DFT results

formula & symmetry & system & method & remark & result \\
\hline
GaNO4 & I-4 & - & SevenNet-l3i5+D3(BJ) (machine-learned potential) & - & elastic tensor component C$_{44}$ 26.02 GPa \\
Zr$_{2}$HfSiO$_{8}$ & I$\bar{4}$, No. 82 & - & MACE-MPA-0+D3(BJ) (machine-learned potential) & - & elastic tensor component C$_{44}$ 4.93 GPa; Poisson's ratio (Voigt–Reuss–Hill average) 0.429 \\
Ga2PSb & P-4m2 & on the lattice of In2PSb & SevenNet-l3i5 (machine-learned potential) & - & elastic tensor component C$_{44}$ 24.52 GPa; Poisson's ratio (Voigt–Reuss–Hill average) -0.121; polycrystalline longitudinal elastic wave velocity v$_{l}$ 3.130 km/s; polycrystalline transverse sound velocity 2.329 km/s; θ$_{D}$ from elastic constants 236.5 K \\
AlWN$_{2}$ & P$\bar{3}$m1, No. 164 & - & PET-OMat-S (machine-learned potential) & - & elastic tensor component C$_{44}$ 201.7 GPa; Poisson's ratio (Voigt–Reuss–Hill average) 0.236; polycrystalline longitudinal elastic wave velocity v$_{l}$ 7.368 km/s; polycrystalline transverse sound velocity 4.334 km/s; θ$_{D}$ from elastic constants 678.2 K \\
ordered Hg$_{0.5}$Zn$_{0.5}$CO$_{3}$ & R$\bar{3}$, No. 148 & - & MACE-MPA-0 (machine-learned potential) & - & elastic tensor component C$_{44}$ 14.66 GPa; Poisson's ratio (Voigt–Reuss–Hill average) 0.390; polycrystalline longitudinal elastic wave velocity v$_{l}$ 4.807 km/s; polycrystalline transverse sound velocity 2.041 km/s; θ$_{D}$ from elastic constants 306.6 K \\
Hg$_{6}$SSe$_{2}$Te$_{3}$ & P3m1, No. 156 & - & Stillinger-Weber (force field) & - & elastic tensor component C$_{44}$ 15.03 GPa; Poisson's ratio (Voigt–Reuss–Hill average) 0.348; polycrystalline longitudinal elastic wave velocity v$_{l}$ 2.927 km/s; polycrystalline transverse sound velocity 1.413 km/s; θ$_{D}$ from elastic constants 151.9 K \\
YCd$_{4}$SbO$_{4}$ & P4/mmm, No. 123 & - & PBE & - & elastic tensor component C$_{44}$ 29.42 GPa; Poisson's ratio (Voigt–Reuss–Hill average) 0.345; polycrystalline longitudinal elastic wave velocity v$_{l}$ 4.101 km/s; polycrystalline transverse sound velocity 1.995 km/s; θ$_{D}$ from elastic constants 252.5 K \\
MgCd2CuS4 & P3m1 & - & PET-OMat-S (machine-learned potential) & - & elastic tensor component C$_{44}$ 12.55 GPa; Poisson's ratio (Voigt–Reuss–Hill average) 0.373; polycrystalline longitudinal elastic wave velocity v$_{l}$ 4.415 km/s; polycrystalline transverse sound velocity 1.987 km/s; θ$_{D}$ from elastic constants 233.8 K \\
YInGa$_{2}$O$_{6}$ & P$\bar{3}$m1, No. 164 & - & MACE-MPA-0 (machine-learned potential) & - & elastic tensor component C$_{44}$ 98.14 GPa; Poisson's ratio (Voigt–Reuss–Hill average) 0.312; polycrystalline longitudinal elastic wave velocity v$_{l}$ 6.566 km/s; polycrystalline transverse sound velocity 3.429 km/s; θ$_{D}$ from elastic constants 493.7 K \\
ordered GaP$_{0.25}$As$_{0.25}$Sb$_{0.5}$ & P3m1, No. 156 & - & PBEsol & doubtful & elastic tensor component C$_{44}$ 28.20 GPa; Poisson's ratio (Voigt–Reuss–Hill average) 0.332; empirically estimated Vickers hardness 3.466 GPa; polycrystalline longitudinal elastic wave velocity v$_{l}$ 4.176 km/s; polycrystalline transverse sound velocity 2.093 km/s; θ$_{D}$ from elastic constants 239.4 K \\
hcp copper & P6$_{3}$/mmc, No. 194 & - & EAM (force field) & - & elastic tensor component C$_{44}$ 29.23 GPa \\
Cd$_{2}$AsI & R3m, No. 160 & - & PBEsol & - & elastic tensor component C$_{44}$ 2.89 GPa; Poisson's ratio (Voigt–Reuss–Hill average) 0.370 \\
RuCo$_{2}$NiSi$_{8}$ & R3m, No. 160 & - & MACE-MPA-0 (machine-learned potential) & - & elastic tensor component C$_{44}$ 47.53 GPa \\
Al5P3As2 & I-4m2 & - & GFN1-xTB (tight binding) & - & elastic tensor component C$_{44}$ 44.00 GPa; Poisson's ratio (Voigt–Reuss–Hill average) 0.289; empirically estimated Vickers hardness 5.090 GPa; polycrystalline longitudinal elastic wave velocity v$_{l}$ 6.244 km/s; polycrystalline transverse sound velocity 3.399 km/s; θ$_{D}$ from elastic constants 406.0 K \\
half-Heusler MgPtSb & F$\bar{4}$3m, No. 216 & - & PBE & - & elastic tensor component C$_{44}$ 38.00 GPa; Poisson's ratio (Voigt–Reuss–Hill average) 0.328; polycrystalline longitudinal elastic wave velocity v$_{l}$ 3.904 km/s; polycrystalline transverse sound velocity 1.976 km/s; θ$_{D}$ from elastic constants 237.7 K \\
YPb$_{2}$ & P6/mmm, No. 191 & - & PET-MAD-S 1.6 (machine-learned potential) & - & elastic tensor component C$_{44}$ 10.66 GPa; Poisson's ratio (Voigt–Reuss–Hill average) 0.421; polycrystalline longitudinal elastic wave velocity v$_{l}$ 2.675 km/s; polycrystalline transverse sound velocity 0.988 km/s; θ$_{D}$ from elastic constants 108.6 K \\